Simulation summary

| crystal | space group | system | lab value | method | remark | result |
|---|---|---|---|---|---|---|
| Sc5Nb2O12 | #12 | -1.5% biaxial (100) strain at constant perpendicular cell length | - | PBEsol+DMFT | - | largest persistent d-electron local moment in the paramagnet 0.088 μ_B; instantaneous d-shell moment (maximum over sites) 1.413 μ_B; effective mass enhancement 1.108 |
| CsRbCd2P2 | #164 | - | - | PET-OMat-S (machine-learned potential) | - | V/N 32.5 Å³ per atom |
| WMo2Co2 | I4mm | - | - | HSE | - | D(E) averaged from about 0.4 eV below to about 0.4 eV above E_F 0.393 states/eV per atom; spin polarisation near the Fermi level -9.20 %; largest local magnetic moment (spin contribution) 1.788 μ_B |
| YGaSi2 | #123 | - | - | r²SCAN | - | E_f -0.28 eV per atom |
| AlGa7N8 | #156 | - | - | GW (G0W0 from HSE06) | - | calculated band-gap energy 3.97 eV |
| Mn3Ge | #139 | ε_biax = +1% in the (100) plane | unstrained Mn3Ge (D0_22, I4/mmm): ordered moment 3.4 μB (for Mn, 298 K, composition Mn3.4Ge, site I) | LDA | not the ground state | D(E) averaged from about 0.2 eV below to about 0.2 eV above E_F 1.104 states/eV per atom; average v_F 2.121 10⁵ m/s; spin polarisation near the Fermi level 9.08 %; largest local magnetic moment (spin contribution) 1.481 μ_B |
| Zn4S3Te | #115 | - | - | PBEsol+D3 | - | E_f -0.65 eV per atom |
| In3AlBi4 | P-43m | - | - | r²SCAN | - | E_f -0.06 eV per atom |